With r²SCAN+rVV10, we obtain for an unsupported 8-cation-layer (011) slab cleaved from ferroelectric o-ZrO2 (Pca21) (polar axis c, 1×2 cell, with 3 × (OH⁻ added on the positive face and H⁺ added on the negative face) per 76 Å² cell) (remark: not checked against measurements; includes the effect of the field from its faces' net charge; it may have no barrier to the lower form; only metastable) a surface excess energy per unit area relative to the parent crystal and gaseous H2O at 0 K, averaged over both sides of 1.114 J m-2, an E − E_ref (ref.: bulk monoclinic P21/c with isolated H2O at 0 K) of 363.7 meV per cation and a relative energy (vs. this slab's lowest-energy structure found) of 4 meV per cation.

With r²SCAN on r²SCAN+rVV10 geometries, we obtain for a free-standing (101) film of 3 cation layers cut from monoclinic (P21/c) HfO2 (bare) (remark: not checked against measurements; the film left that phase as it relaxed, and what it became depends on the search) a surface excess energy per unit area relative to the parent crystal, averaged over both sides of 1.576 J m-2, an energy with respect to the bulk monoclinic (P21/c) phase of 1338.4 meV per cation and an absolute vacuum-level difference between the two surfaces of 0.00 eV.

Calculations on an unsupported 8-cation-layer (011) slab cleaved from ferroelectric o-Hf0.5Zr0.5O2 (Pca21) (polar axis c, Hf and Zr in alternate planes, with 1 HCl taken up on each face per 37 Å² cell) with r²SCAN on r²SCAN+rVV10 geometries (remark: not checked against measurements; includes the effect of the field from its faces' net charge; it may have no barrier to the lower form; only metastable) yield a surface excess energy per unit area relative to the parent crystal and gaseous HCl at 0 K, averaged over both sides of 0.867 J m-2 and an E − E_ref (ref.: bulk monoclinic P21/c with isolated HCl at 0 K) of 308.1 meV per cation.